Compound & Space group & Case & Functional & Result \\
\hline
Ca$_{2}$Hf$_{2}$OF$_{12}$ & Cm & - & r²SCAN+rVV10 & ΔH$_{f}$ -3.75 eV/atom \\
stannite-type Cu$_{2}$CdSiTe$_{4}$ & - & temperature: 300 & Boltzmann equation in r²SCAN & direction-averaged lattice contribution to the thermal conductivity at 300 K from Boltzmann transport theory at the r2SCAN level 4.94 W/mK; minimum over directions of the lattice thermal conductivity κ$_{l}$ at 300 K from r2SCAN Boltzmann transport 4.27 W/mK; anisotropy factor κ$_{lat}$(max)/κ$_{lat}$(min) at T = 300 K from the BTE with the r2SCAN meta-GGA 1.24; average relative linewidth ⟨Γ/ω⟩ at 300 K from the r2SCAN phonon Boltzmann equation 1.48 %; relative coherence contribution to the lattice thermal conductivity at 300 K (BTE, r2SCAN) 1.94 % \\
Ti$_{3}$Rh$_{3}$Si$_{2}$P & P$\bar{6}$ & - & r²SCAN+rVV10 & ΔH$_{f}$ -1.09 eV/atom \\
Hg2GaTe3I & Pmn21 & - & r²SCAN+rVV10 & computed E$_{g}$ 1.24 eV \\
TiVO4 & C2/m & - & r²SCAN+U & average volume per atom 11.7 Å³/atom \\
NbOF & P6$_{3}$mc & - & r²SCAN+rVV10 & modulus of rigidity (G) 54 GPa; modulus of elasticity in tension 135 GPa \\
Ba4Zn4Sn19 & I-43m & - & r²SCAN+rVV10 & ρ 6.21 g/cm^3; decomposition energy ΔE$_{d}$ (compound minus competing phases) -3 meV/atom; cohesive energy 3.36 eV/atom \\
LiZn2Ge & F-43m & - & r2SCAN meta-GGA & ΔH$_{f}$ -0.04 eV/atom \\
Cd$_{2}$GaSbS$_{2}$ & Cmc2$_{1}$ & - & r²SCAN+rVV10 & computed E$_{g}$ 1.27 eV \\
C14 Laves phase ScTc$_{2}$ & P6$_{3}$/mmc & - & r2SCAN meta-GGA & ρ 7.95 g/cm^3; decomposition energy ΔE$_{d}$ (compound minus competing phases) -111 meV/atom; cohesive energy 5.84 eV/atom; N(E$_{F}$) 1.04 per eV per atom \\
Mg$_{2}$HgTe$_{3}$ & P3m1 & carriers: both & HSE06 hybrid DFT & smallest principal electron effective mass (HSE06) 0.10 m_e; HSE06 conduction-band effective mass in the heavy-mass direction 0.20 m_e; conduction-band DOS effective mass from HSE06 0.12 m_e; assured m*$_{DOS}$,e (HSE06) 0.12 m_e; HSE06 Fermi surface complexity factor for electrons 1; assured Fermi surface complexity factor for electrons from HSE06 1 \\
CuSbSe & Pbcn & - & r²SCAN+rVV10 & modulus of rigidity (G) 24 GPa; modulus of elasticity in tension 63 GPa \\